First-principles data

Within r2SCAN meta-GGA, Na₃InO₃ in P2₁/c is found to have a volume of 14.9 Å³/atom.

Sr₃Y(BO₃)₃ in R-3 was studied in HSE06 hybrid DFT, where its calculated band gap equals 6.26 eV.

Within ensemble Monte Carlo (on r²SCAN's valleys corrected by HSE06), GaGeTe₃ in P-31m is found to have a maximum drift velocity of electrons of 0.456 10⁷ cm/s, a field at which electrons reach 90% of their maximum velocity of 35 kV/cm, an electron mobility along the field by Monte Carlo of 150 cm²/(V s) and a mean velocity of electrons over their first 50 nm at 100 kV/cm of 0.79 10⁷ cm/s.

Ca2HgZnS4 in I-42m was studied in HSE06 hybrid DFT, where its calculated least direct gap equals 2.67 eV, its calculated band gap with spin-orbit coupling equals 2.53 eV, its density equals 3.69 g/cm³ and its energy above competing phases equals 187 meV/atom.